Calculations on MnLa₂Si₂ (C2/m) with DFT (r2SCAN) yield a heat of formation of -0.68 eV/atom.
With DFT (r2SCAN), we obtain for SnRh₄La₂Ge₃ (P-4m2) a heat of formation of -0.90 eV/atom.